Computed values

At the r2SCAN on r2SCAN+rVV10 geometries level, an O atom (bonded to C) of intact adsorbed CO on Al2O3 (amorphous, bare surface) (adsorbate coverage of 0.90 per nm²) (remark: one small patch, and a learned potential made the glass) shows a net Bader charge of the oxygen atom in the ground state of -1.10 e.
At the r²SCAN level, a native Ga interstitial next to a Mg dopant on a Ga site in monoclinic gallium oxide (charge 0, on the Ga site with 6 O at 1.94 to 2.08 Å, atom: O with 3 Ga at 1.91 to 1.93 Å and 1 Mg at 2.23 Å, 2.2 Å from the defect) shows a net Bader charge on O in the ground state of -1.33 e and a Bader charge difference Δq of O (defective minus pristine crystal) of -0.02 e.